Calculated properties

Within r²SCAN, neutral interstitial hydrogen in Ir2NiCu2Al3 (Cmm2) (pure-element reservoirs, 32-atom supercell) is found to have a defect formation enthalpy ΔHf of 0.5 eV. Within WC, a neutral H interstitial in ZrIn6 (Fm-3m) (28-atom cell, In-rich) (remark: doubtful: it includes the strain energy of another functional's geometry) is found to have a defect formation enthalpy ΔHf of 0.4 eV. Neutral interstitial hydrogen in AlB2-type BaGa2 (24-atom supercell, Ba-rich conditions) was studied in GGA-PBEsol, where its defect formation enthalpy ΔHf equals -0.4 eV. Within HSE, a neutral vacant magnesium site (next to 2 In and 10 Mg) in Mg14InBi (P-6m2) (pure-element reservoirs, 48-atom supercell) (remark: doubtful: it includes the strain energy of another functional's geometry) is found to have a defect formation enthalpy ΔHf of 0.6 eV. A neutral platinum-on-ruthenium antisite defect (site 2 of 2) in Ru4Pt3 (I4/mmm) (35-atom supercell, Ru-rich conditions) was studied in PET-OMat-S (machine-learned potential), where its defect formation enthalpy ΔHf equals 0.0 eV. Within SOGGA, a neutral O interstitial in IrCo3Si2 (Pmc21) (24-atom cell, from the pure elements) (remark: doubtful: it includes the strain energy of another functional's geometry) is found to have a defect formation enthalpy ΔHf of 1.9 eV. Within BEEF-vdW, a neutral vacant cadmium site (site 2 of 2) in MgCd2Zn4O7 (Cm) (pure-element reservoirs, 42-atom supercell) (remark: doubtful: it includes the strain energy of another functional's geometry) is found to have a defect formation enthalpy ΔHf of 2.7 eV. Within HSE, a neutral Ti vacancy (site 1 of 2) in Ti6CuAl (P-6m2) (24-atom cell, from the pure elements) (remark: doubtful: it includes the strain energy of another functional's geometry) is found to have a defect formation enthalpy ΔHf of 2.0 eV.